Computed values

B(NH2)⁺ + Cl + 2e⁻ channel in electron ionization of gaseous BCl(NH2) | PBE0-D3(BJ)//ωB97X-D3(BJ) (remark: not checked against measurements) | thermochemical threshold energy at 0 K: 12.80 eV
the gas-phase dissociative ionization e⁻ + SiMe2(NMe2)2 → SiMe(NMe2)2⁺ + CH3 + 2 e⁻ | r2SCAN-D4//ωB97X-D3(BJ) (remark: not checked against measurements) | thermochemical threshold energy at 0 K: 8.80 eV
gas-phase dissociative ionization e⁻ + Mo(O)EtCl → MoEtCl + O⁺ + 2 e⁻ | PBE0-D3(BJ)//ωB97X-D3(BJ) (remark: not checked against measurements; a ground state's spin is unsure) | thermochemical threshold energy at 0 K: 19.82 eV
dissociative electron ionisation of an isolated SnOCl2 molecule giving neutral SnOCl, Cl⁺ and 2 outgoing electrons | r2SCAN-D4//ωB97X-D3(BJ) (remark: not checked against measurements) | thermochemical threshold energy at 0 K: 15.87 eV